Calculated properties

r²SCAN with HSE06 band edges gives Nd<sub>Na</sub> in Na<sub>2</sub>PtH<sub>6</sub> (sodium platinum hydride) [Fm-3m, #225] a unpaired electrons outside 4f shells (charge +2) of 0.00 and a unpaired electrons outside 4f shells (charge +1) of 1.

r2SCAN gives the (11-20) surface of CsNO3 [P31] (ending in O over half a plane of O, Cs2N2O2 (out of Cs3N3O2), 2 O (out of 3 O) and O, from the bulk band edges) an electron affinity of 2.16 eV.

r2SCAN gives H<sub>i</sub>-S<sub>C</sub> in 4H-SiC [P6<sub>3</sub>mc, #186] (remark: S_C–H_i(+3) is lower with its parts further apart) a binding energy (positive if they attract) (S_C(+2) + H_i(+1) → S_C–H_i(+3)) of -0.78 eV.

HSE06 gives a random substitutional alloy of Zr<sub>0.1</sub>Hf<sub>0.9</sub>S<sub>3</sub> [P2<sub>1</sub>/m, #11] a gaps to the conduction edge at other points (Γ) of 1.99 eV, a gaps to the conduction edge at other points (zone-boundary point k = (0.5, 0, 0)) of 2.33 eV and a gaps to the conduction edge at other points (zone-boundary point k = (0.5, 0, −0.5)) of 2.37 eV.

HSE06 gives In on Zn's site in ZnInGaO4 [Cmcm] a transition level above valence band (+1/0) of 2.72 eV and a transition level below conduction band (+1/0) of 0.02 eV.

r²SCAN with HSE06 band edges gives Li<sub>Zn</sub> in ZnAg<sub>2</sub>SiS<sub>4</sub> [Pmn2<sub>1</sub>, #31] (under the most favorable growth conditions for the defect) (remark: further charges may be stable) a formation energy with Fermi level at valence band top (charge +1) of 1.35 eV and a formation energy with Fermi level at valence band top (charge -1) of 0.93 eV.

r²SCAN with HSE06 band edges gives Vac<sub>Ag</sub> in AgHg<sub>2</sub>GaS<sub>4</sub> (silver mercury gallium sulfide) [I-42m, #121] (under the most favorable growth conditions for the defect) (remark: further charges may be stable) a formation energy with Fermi level in mid gap of 0.48 eV.

r²SCAN+rVV10 gives the (010) face of RbCaBr<sub>3</sub> (rubidium calcium bromide) [Pnma, #62] (RbBr termination above Br, from the bulk band edges) an ionization energy of 6.30 eV.

r²SCAN+U predicts that the (10-1) face of NaMnF<sub>4</sub> (sodium manganese fluoride) [P2<sub>1</sub>/c, #14] (F termination above F and NaMn) has a surface energy of 0.50 J/m2.

r²SCAN+rVV10 with HSE06 band edges predicts that Vac<sub>Te</sub> in Ba<sub>2</sub>TeSe<sub>2</sub> [I4/mmm, #139] (under the most favorable growth conditions for the defect) has a formation energy with Fermi level in mid gap of 0.84 eV.

HSE06 predicts that the (112) face of Ca<sub>3</sub>ZnO<sub>4</sub> (calcium zinc oxide) [P4/mmm, #123] (CaO termination above CaZnO<sub>2</sub>, from the bulk band edges) has an electron affinity of 0.74 eV.

HSE06 predicts that H<sub>i</sub> in alpha-NdB<sub>3</sub>O<sub>6</sub> (remark: 4f levels left out) has a transition level above valence band (+1/-1) of 3.65 eV and a transition level below conduction band (+1/-1) of 3.73 eV.